DFT results

Compound	Space group	Method	Result
Rb3AcBi2Se6	C2/m	r2SCAN+rVV10	m* of holes at 2° from the a-axis 1.3 mₑ; effective mass of holes in the b direction 1.4 mₑ; effective mass of holes at 2° to the ab-plane normal 32 mₑ
TiMnB	P-62m	DFT-r2SCAN	average atomic basin volume of titanium from Bader analysis 9.0 Å^3; average atomic basin volume of manganese from Bader analysis 11.6 Å^3; average atomic basin volume of boron from Bader analysis 11.8 Å^3
RbBaPS4	Pnma	r2SCAN+rVV10	effective mass of holes in the b direction 0.56 mₑ; hole effective mass along [100] 2.2 mₑ; m*h,∥c 9.9 mₑ
KNO	C2/m	r2SCAN+SOC	spin splitting of the valence band 0.00 meV; linear-in-k valence-band spin-splitting parameter 0.00 eV Å; spin-orbit-induced spin splitting in the conduction band 0.00 meV; spin-splitting parameter α of the conduction band 0.00 eV Å
LiSrNb2O6F	I-4m2	DFT-r2SCAN	energy separation between the two highest valence bands 0.03 eV
LiPbClF2	Cmcm	DFT-r2SCAN	Vzz at the Li nucleus 0.33 ×10²¹ V/m²; quadrupole asymmetry parameter for lithium 0.06; absolute value of the nuclear quadrupole coupling constant of lithium 0.317 MHz; highest pure quadrupole resonance frequency of lithium 0.159 MHz; Vzz at the Pb nucleus -2.11 ×10²¹ V/m²; quadrupole asymmetry parameter for lead 0.70
La3Pd4P4	Immm	DFT-r2SCAN	imaginary part of the interband dielectric function at 3 eV 11; imaginary part of the interband dielectric function at 5 eV 8.0
TlAgInCl6	C2	r2SCAN+rVV10	electron band mass 16.00 mₑ
Mg4Au2Zn	R-3m	DFT-r2SCAN	wavelength of the reflectance dip 620 nm; reflectivity at the bottom of the spectral dip 70 %
ZrVZn4	F-43m	r2SCAN+SOC	spin part of the magnetisation 0.36 T
Sr5BiNi2O10	I4/mmm	r2SCAN+U	slope of ln(magnetic moment) vs. ln(volume) 3.42; hydrostatic bulk modulus 103 GPa
La2AuGe	Fm-3m	DFT-r2SCAN	formation energy from the elements -0.8 eV/atom
Ca2Rh3Pt	R-3m	DFT-r2SCAN	bulk modulus K 141 GPa
CmPoBr	P4/nmm	r2SCAN+rVV10	Cm–Br nearest-neighbor distance 3.09 Å; Cm–Po nearest-neighbor distance 3.27 Å
Ti2Ni3Si4	Cmce	DFT-r2SCAN	reflectance at 450 nm 46 %; reflectance at 550 nm 48 %; reflectance at 633 nm 50 %; reflectance at 650 nm 50 %
CoAsS	Pmn21	HSE06+SOC	electron effective mass along the lightest direction 0.70 mₑ; largest eigenvalue of the electron effective-mass tensor 0.96 mₑ; electron density-of-states effective mass 0.85 mₑ; Nc at 300 K 2e+19 cm^-3; mh* 0.40 mₑ; effective mass of holes mh along the lowest-mass direction 0.26 mₑ